m-Hf0.5Zr0.5O2 (space group P21/c) with substitutional Al at 3.12% and Gd at 3.12% of cation sites plus charge-compensating vacancies at 1.56% of O sites, relaxed lattice parameters and positions (zero stress), one Hf15Zr15AlGdO63 SQS, no configurational averaging by r2SCAN+rVV10 (remark: not checked against measurements) -> total energy relative to the ferroelectric orthorhombic phase (Pca21) -36.0 meV per formula unit
strontium and niobium co-doped HfO2, antipolar orthorhombic phase (Pbca), at 6.25% and 12.5% of cation sites, respectively, relaxed lattice parameters and positions (zero stress), one Hf26Nb4Sr2O64 SQS, no configurational averaging by r²SCAN (remark: not checked against measurements) -> total energy relative to the ferroelectric orthorhombic phase (Pca21) -11.5 meV per formula unit
barium and tungsten co-doped ZrO2, antipolar orthorhombic phase (Pbca), at 3.12% and 3.12% of cation sites, respectively, relaxed lattice parameters and positions (zero stress), one Zr30BaWO64 SQS, no configurational averaging by r2SCAN+rVV10 (remark: not checked against measurements) -> total energy relative to the ferroelectric orthorhombic phase (Pca21) -18.1 meV per formula unit
monoclinic (P21/c) Hf0.5Zr0.5O2 with S on 1.56% of the anion sites, stress-free, one quasi-random Hf16Zr16O63S cell by LDA (remark: not checked against measurements) -> total energy relative to the ferroelectric orthorhombic phase (Pca21) -47.0 meV per formula unit